When orthorhombic PtPdAlZn (Fmmm) is calculated with GGA-PBEsol (remark: doubtful: the cell and its end members may not have kept one structure), the E_mix (ref. PtPdZn2 and PtPdAl2, both Pmmm) is -13.97 meV atom⁻¹.